* monoclinic zirconia (P21/c, no. 14), complex of a C-for-O substitution and a Sr-for-Zr substitution, O site (3 × Zr, 2.05–2.16 Å), q = +2: r2SCAN meta-GGA (remark: such values missed their lab check, which had only other elements) initial-state Zr 3d core-level shift ΔE_B with respect to the perfect crystal for the atom at 3.4 Å from the defect centre 0.53 eV, Zr 3d binding energy shift from the defect-free crystal in the initial-state approximation, for one atom 3.9 Å from the defect centre (lower value of 2 site types at this distance) -0.07 eV, initial-state ΔE_B(Zr 3d) w.r.t. perfect crystal (one atom at r = 3.9 Å from defect center, higher-valued of 2 site types at this r) 0.28 eV, initial-state Zr 3d core-level shift ΔE_B with respect to the perfect crystal for the atom at 4.0 Å from the defect centre 0.45 eV
* second transition state in the aqueous cleavage of the Si-H bond of SiH3-H by NH2O⁻, 3 further explicit waters, etchant at 1 mol/L, associative path; at this point: Si-H breaks and H transfer: ωB97M-V/SMD//B3LYP-D4 Wiberg bond index of the Si–H bond to the leaving group 0.22, IAO-derived charge of the silicon center 0.90 e, leaving-hydrogen IAO charge -0.27 e
* tetragonal (P42/nmc) Hf0.5Zr0.5O2 doped with Mg on 3.12% of the cation sites, with compensating vacancies on 1.56% and uncompensated vacancies on 1.56% of the O sites, zero stress, one Zr16Hf15MgO62 special quasirandom structure (SQS): DFT-LDA (remark: not checked against measurements; the cell is held, and may deform if free) average ion-clamped dielectric constant ε_∞ 5.59
* Hf2Si2O5N2 in non-crystalline form, reaction Si-N + H2 → Si-H + H-N of one molecule with one Si-N bond, at one 1.68 Å bond picked for a low transition state, with the attacked Si bonded to 2 O and 2 N, and the leaving N to 2 Si and 1 Hf at angles of 121° and 128° to the bond: PBE0-D3(BJ) on r²SCAN+rVV10 geometries (remark: a learned potential made the glass; the attacked bond doesn't fully break) computed E_LUMO − E_HOMO at Γ for the TS cell 5.41 eV, computed Γ-point electronic gap of the cell in the reaction's final state 5.19 eV
* metathesis reaction MoO2F2 + SiH(CH3)3 → MoH(O)2F + SiF(CH3)3 in the gas phase: ωB97M-V//ωB97X-D3(BJ) Eckart tunnelling factor κ at 100 °C for the highest TS 1, Eckart tunnelling factor κ at 200 °C for the highest TS 1, Eckart tunnelling factor κ at 300 °C for the highest TS 1, Eckart tunnelling factor κ at 400 °C for the highest TS 1
* pristine Ru(0001), surface Ru atom (bonded to 9 Ru, and to C of the adsorbate; level with the adsorbate-free surface's top heavy atom) beside the adsorbed product of the step Ru(EtCp)2 → Ru(EtCp)* + EtCp*, adsorption density 0.99 nm⁻²: r²SCAN ΔSCF on r²SCAN+rVV10 geometries (remark: its lab check passed, but had no case like this; the product may have lower forms) binding energy of the Ru 3d5/2 photoemission line (zero at the Fermi level, calibrated using one measured line) 279.71 eV, Ru 3d5/2 binding energy shift relative to the substrate peak -0.28 eV, initial-state component of the Ru 3d5/2 binding energy shift with respect to the substrate line -0.27 eV, final-state component of the Ru 3d5/2 CLS (referenced to the substrate line) -0.01 eV
* reaction Ir(C2H4)2(Cp)* → Ir(cyclo[CCHCHCHCH])(C2H4)2* + H* on Ir(111) precovered with 5.6 CO per nm², 1.61 nm² surface supercell: harmonic transition-state theory on optB88-vdW//rev-vdW-DF2 (remark: the same calculation in rev-vdW-DF2 missed its lab check on clean surfaces' barriers; may be too fast, as any rise to the separated fragments isn't counted) log₁₀ of the forward rate constant k_f (s⁻¹) at 200 °C 9.5, log₁₀ of the forward rate constant k_f (s⁻¹) at 300 °C 10.1, log₁₀ of the forward rate constant k_f (s⁻¹) at 400 °C 10.6
* surface reaction Si3H8* + Br* → SiH3SiH2SiH2* + HBr* on ScSi(010) (setting c < a < b) with a mixed Sc/Si surface termination: RPBE//rev-vdW-DF2 (remark: not checked against measurements; an adsorbate has partly split) reaction energy for separately adsorbed reactants and products 2.30 eV
* beta-gallium oxide (C2/m, no. 12), complex of a Hf-for-Ga substitution and a Ga vacancy defect, at Ga sites with 4 O neighbors (average 1.84 Å) and 4 O neighbors (average 1.84 Å), spin moment 2 μB in the +2 charge state and 1 μB in the +1 charge state: HISS (remark: one charge is never the lowest (negative U); the pair isn't bound at some charges; the carrier changes its orbital on the way; one vibration describes it poorly; the host also self-traps holes; from an extrapolated curve; such barriers missed their lab check, and real ones can be far lower) hole capture barrier E_b (classical, CCD, initial charge state q = +1) 0.01 eV
* initially bare Si(111), with adatoms and rest atoms (2×2), after adsorbing 7.8 HF per nm², reaction HF(g) → HF(surface, split or whole), 1.53 nm² cell: RPBE//r²SCAN+rVV10 (remark: r2SCAN+rVV10 missed its lab check on metals; a rebuilt layer, which a real surface needn't reach) coverage-averaged reaction energy, 0 → this coverage -1.81 eV, average ΔE of reaction over the coverage range from 5.9 per nm² to the present coverage -0.44 eV
* shorted capacitor of wurtzite Al0.67Sc0.33N (0001) on Pt(111) and under Zr-ended ZrN(111), 8 cation planes thick, ordered alloy with zigzag chains of the rarer cation, fcc Pt and rock-salt ZrN strained to fit the film, abrupt single-domain model, polarized toward the top interface, at the interface that the polarization points toward: r²SCAN+rVV10 (remark: not checked against measurements) interplanar distance from the film's interfacial cation layer to the nearest electrode plane 2.36 Å, buckling Δz of the first electrode plane 0.02 Å, QTAIM charge per unit area on the closer half of the electrode 4.11 e/nm², mean QTAIM charge of the outermost N atoms in the film -2.25 e, furthest extent of the film's nitrogen beyond its last cation layer towards the electrode -0.40 Å
* amorphous Hf0.5Zr0.5O2 on amorphous SiO2, O vacancy (charge 0; 5.6 Å into the amorphous Hf0.5Zr0.5O2 from the interface; nearest its centre are Zr at 2.0 Å, Zr at 2.1 Å and O at 2.3 Å) in a stack: PBEsol on HSE06 geometries (remark: atoms' shifts narrowly missed their lab check; one small model of the interface; includes a wider rearrangement of the stack) defect-induced initial-state Zr 3d CLS of a single atom at 2.0 Å from the centre of the defect -0.56 eV, defect-induced initial-state Zr 3d CLS of a single atom at 2.1 Å from the centre of the defect -0.47 eV, defect-induced initial-state O 1s CLS of a single atom at 2.3 Å from the centre of the defect 0.16 eV, defect-induced initial-state Zr 3d CLS of a single atom at 2.3 Å from the centre of the defect -0.14 eV, defect-induced initial-state O 1s CLS of a single atom at 2.6 Å from the centre of the defect 0.03 eV, defect-induced O 1s XPS binding energy shift in the initial-state approximation for the one atom of the lower-valued of 2 types located 2.7 Å from the center of the defect -0.15 eV
* bare (0001) face of beta-Si3N4, C atom (bonded to H, 2 C and Co; one of 5 alike) of intact adsorbed CoCp(CO)2, adsorption density 0.67 nm⁻²: r²SCAN+rVV10 (remark: the surface is metastable, as it has a lower form) carbon–hydrogen bond length 1.08 Å, r(C-C) 1.43 Å, carbon–cobalt bond length 2.07 Å, Δz above the uppermost heavy atom of the adsorbate-free surface 3.0 Å
* initially bare W(110), then modified (added F: 7.1 per nm²), recoil ejection of WF2 from the surface, kick along the outward normal to the group WF2 as a whole with ligands that it shared with its neighbours, which has 10 W-W and 3 F-W bonds to the surface and whose W lies 1.55 Å below the highest atom, 0.85 nm² cell at 0 K, one trajectory after a recoil of 12.25 eV: r²SCAN molecular dynamics restoring force on the WF2 group at t = 16.32 fs 5.21 eV/Å, restoring force on the WF2 group at t = 33.66 fs 4.73 eV/Å, restoring force on the WF2 group at t = 54.76 fs 3.24 eV/Å, restoring force on the WF2 group at t = 79.75 fs 3.78 eV/Å, restoring force on the WF2 group at t = 108.87 fs 2.04 eV/Å, restoring force on the WF2 group at t = 141.99 fs 0.90 eV/Å
* hydroxylated α-Al2O3(0001) slab carrying 15.3 bridging OH groups per square nanometre, reaction O-TaCl4* + H2O → O-TaCl3(OH)* + HCl (co-reactant's ligand exchange; following O-H* + TaCl5 → O-TaCl4* + HCl; the grafted Ta is bonded to one O and two OH of the surface), 1.37 nm² surface cell: RPBE//r²SCAN+rVV10 (remark: r2SCAN+rVV10 missed its lab check on barriers; a higher saddle may lie on the way; a lower path may exist) E(TS) − E(adsorbed reactants) 0.90 eV, E_TS relative to the separated reactants 0.61 eV
* gallium arsenide (GaAs), complex of a Ga-on-As antisite and a N-for-As substitution, charge -2, atom: N with 4 Ga at 2.03 to 2.12 Å, part of the defect: r2SCAN meta-GGA QTAIM atomic charge of N in the ground state -1.35 e
* non-crystalline In–Ga–Zn oxide with [In]:[Ga]:[Zn] = 3:1:2, O atom (bonded to 3 In and 1 Zn; 3.17 Å from the defect) at an O vacancy holding one H (charge +1; as H on metal; the missing O was bonded to 1 In and 2 Zn; nearest metals Zn at 1.9 Å, Zn at 2.0 Å, In at 2.1 Å, In at 3.3 Å and Ga at 3.4 Å): r2SCAN meta-GGA (remark: such values missed their lab check; a learned potential made the glass) NQCC C_Q for ¹⁷O 2.33 MHz, η (EFG) 0.45
* Sr,Ta-codoped polar orthorhombic ZrO2 (Pca2₁) with 6.25% Sr and 12.5% Ta on the cation sites, zero stress, single Zr26Ta4Sr2O64 SQS, homogeneous polarization switching via Pbcm, O ions crossing the cation planes: DFT-LDA (remark: not checked against measurements) energy barrier for polarization reversal 132.4 meV per formula unit, relative energy of the reversed state (initial state = 0, dopants not redistributed) 0.9 meV per formula unit, spontaneous polarisation along c, taken as half the switched charge 72.4 μC/cm²
* amorphous In-Ga oxide (In:Ga = 3:1), O atom (neighbours Ga at 2.04 Å (which has 5 O), In at 2.15 Å (6 O), In at 2.18 Å (6 O), In at 2.22 Å (6 O)), defect-free, quenched sample 5, 1 eV broadening, energy scale calibrated to ZnO's measured peak: r²SCAN with half a core hole (remark: not checked against measurements; a learned potential made the glass) cross section at the 1st of 3 maxima in the O K-edge NEXAFS spectrum 1.21 Mb, X-ray absorption cross-section σ at the 2nd of 3 O K-edge peaks 0.65 Mb, σ_abs at the 3rd of 3 O K-edge peaks 0.97 Mb
* V_N carrying 2 extra F atoms near the Al2O3/Al0.25Ga0.75N(0001) heterointerface, 1.5 Å deep in Al0.25Ga0.75N, interface 1, Ga-face (0001) Al0.25Ga0.75N/Al2O3: HISS (remark: one site in one model; includes a wider rearrangement of the stack; the same calculation in HSE06 missed its lab check) E(+1/-1) − E_V, with E_V of Al0.25Ga0.75N 3.55 eV
* a-In-Zn-O (cation ratio In:Zn = 1:5), Zn atom (bonded to 5 O; to 4 O without the defect; 2.64 Å from the defect) at interstitial H (charge -1; as a hydroxyl; nearest metals Zn at 2.5 Å, Zn at 2.6 Å, Zn at 2.6 Å, Zn at 2.7 Å and In at 2.7 Å): HSE06 on r²SCAN geometries (remark: such values missed their lab check; a learned potential made the glass; it may ionize in a larger cell; metals trap two of the electrons, and in HSE06 such forms are almost never as stable as charge +1; includes a lasting rearrangement of the glass) zinc-67 quadrupolar coupling C_Q 14.3 MHz
* rock salt lead selenide, Gd-for-Pb substitution, using elemental reference phases for the atomic chemical potentials: rev-vdW-DF2 with HSE06 band edges (remark: the guest's 4f shell is frozen; not checked against measurements) formation energy (E_F = E_g/2) -3.34 eV, equilibrium charge state for a mid-gap Fermi level 1 e
* outward diffusion of F at the Si-terminated C49-TiSi2(021) surface, axes a < c < b, 1.2 F atoms/nm², from its most stable site 2.37 to 4.73 Å deep to that up to 2.37 Å deep: BEEF-vdW on rescaled rev-vdW-DF2 geometries (remark: not checked against measurements; the real surface would probably be partly covered by its own adatoms; metastable, as a structure with a displaced host atom lies lower; a lower route may have been missed) overall energy barrier without zero-point correction 0.01 eV
* hydroxylated (101) surface of α-cristobalite SiO2, 4.9 OH nm⁻², all single silanols, reaction Ni(CO)4 → Ni(CO)3* + CO (neutral ligand's displacement), surface cell area 1.63 nm²: RPBE//r²SCAN+rVV10 (remark: not checked against measurements) surface reaction barrier from the adsorbed reactant, E_act 1.15 eV, transition state energy with respect to the isolated reactants 1.41 eV, energy barrier of the reverse surface reaction, from adsorbed products 0.04 eV, max(E_j − E_i) over all states i and later states j of the reaction path, including the desorbed state 1.41 eV
* wurtzite ZnO (P63mc), Mo on Zn's site, net spin 0 μB at charge +4 and 1 μB at charge +3: HISS (remark: an unsure charge correction; such values missed their lab check) vertical luminescence energy for conduction-band electron capture, initial defect charge +4 1.56 eV, Franck-Condon photoionization energy for hole release from charge +4 1.90 eV
* amorphous In-Ga oxide (In:Ga = 1:5), O atom (bonded to 3 Ga; 3.22 Å from the defect) at an O vacancy holding one H (charge +1; as H on metal; the missing O was bonded to 3 Ga; nearest metals Ga at 1.8 Å, Ga at 2.0 Å, Ga at 2.1 Å, Ga at 3.1 Å and Ga at 3.6 Å): LAK on r²SCAN geometries (remark: such values missed their lab check; a learned potential made the glass) NQCC C_Q for ¹⁷O 5.56 MHz
* the first transition state in the aqueous cleavage of the Si-O bond of Si(OH)3-OH by F⁻, 1 further explicit water, etchant at 1 mol/L, associative path; at this point: Si-F forms: ωB97M-V/SMD//B3LYP-D4 Wiberg bond index of the Si–O bond to the leaving group 0.67, IAO-derived charge of the silicon center 1.92 e, leaving-oxygen IAO charge -0.94 e, Wiberg bond index of the forming Si–F bond 0.20
* C–H bond scission in adsorbed ethylcyclopentadienyl to give cyclo[C(CHCH3)CHCHCHCH]* + H* on Rh(100): RPBE//rev-vdW-DF2 activation energy from the adsorbed reactant 0.46 eV
* a shorted capacitor of tetragonal (P42/nmc) Hf0.5Zr0.5O2 (100) between Ta-ended TaN(111) electrodes, 8 cation planes thick, ordered alloy, clamped to the polar phase's lattice, pseudocubic indices, fourfold axis in the plane along the polar phase's long axis, rock-salt TaN strained to fit the film, abrupt single-domain model: r²SCAN+rVV10 (remark: the same calculation in HSE06 missed its lab check; some inner layers became distorted; an electrode reconstructed; rough, as the potential in the film isn't linear) two-interface average electron barrier Φ_e 0.49 eV, E_F − E_VBM (mean of both interfaces) 4.22 eV
* a free-standing (100) film of 6 cation layers cut from non-polar orthorhombic (Pbcn) HfO2, indexed on a 4.9 × 5.7 × 5.2 Å cell, at -3% biaxial strain, bare: r²SCAN+rVV10 (remark: not checked against measurements; it may have no barrier to the lower form; only metastable) magnitude of the in-plane relative cation–anion displacement in the middle of the slab 0.059 Å, unsigned cation–anion polar displacement along the film normal at mid-thickness 0.016 Å
* Y,Ta-codoped polar orthorhombic HfO2 (Pca2₁) with 6.25% Y and 6.25% Ta on the cation sites, (001) layer under equibiaxial strain of +2%, one Hf28Y2Ta2O64 special quasi-random cell, domain-wall-free switching through Pbcm with oxygen displaced across the cation layers: r²SCAN+rVV10 (remark: this method missed its lab check; real films switch at far lower fields) homogeneous-switching coercive field from the path's steepest slope, forward 16.6 MV/cm, intrinsic coercive field from the maximum slope of the switching path, backward 16.8 MV/cm
* amorphous In-Ga-Zn oxide (In:Ga:Zn = 3:2:1), nearest metal to an H on metal at an O vacancy holding one H (charge +1): LAK ΔSCF on r²SCAN geometries (remark: not checked against measurements; a learned potential made the glass; without the cell's charged background, about 0.2 eV higher per unit of positive charge; some sites include a lasting rearrangement of the glass) In 3d binding energy minus its mean value in the defect-free film (minimum over 10 In sites) -0.29 eV, In 3d BE shift vs. the defect-free film's In mean (highest of 10 sites occupied by In) 0.82 eV, In 3d core-level shift (CLS) from the mean In 3d binding energy of the defect-free film, averaged over the 4 sites with 4 O and 1 H nearest neighbours 0.21 eV, In 3d core-level shift (CLS) from the mean In 3d binding energy of the defect-free film, averaged over the 6 sites with 5 O and 1 H nearest neighbours 0.00 eV